Calculated properties

CsKSe (F-43m) by PBEsol+D3 → average electron effective mass 0.32 m0
rhombohedral CsInS$_{2}$ (R-3m, No. 166) by WC → average electron effective mass 0.20 m0
monoclinic Ge$_{5}$S$_{2}$Te$_{3}$ (Cm, No. 8) by DFT-LDA → average electron effective mass 0.18 m0
Fr2Na3I2Br3 (C2/m) by GGA-PBEsol → average electron effective mass 0.30 m0
cubic Ba$_{2}$PSbO$_{6}$ (Fm-3m, No. 225) by HSE → average electron effective mass 0.38 m0
monoclinic NaAgAu$_{2}$Se$_{2}$ (C2/m, No. 12) by HLE16 → average electron effective mass 0.56 m0
monoclinic KAgCdSe$_{2}$ (P2/c, No. 13) by GGA-PBEsol → average electron effective mass 0.29 m0
tetragonal CsBaSb (P4/nmm, No. 129) by GGA-PBEsol → average electron effective mass 0.26 m0
tetragonal RbNaBr$_{2}$ (P4/nmm, No. 129) by GGA-PBEsol → average electron effective mass 0.37 m0
triclinic InAu$_{2}$AsSe$_{4}$ (P1, No. 1) by GGA-PBEsol → average electron effective mass 0.34 m0
tetragonal CaInAlSe$_{4}$ (I-4, No. 82) by mTASK → average electron effective mass 1.01 m0
In2Ga2Te3Se3 (Cm) by r2SCAN+D3(BJ) → average electron effective mass 0.14 m0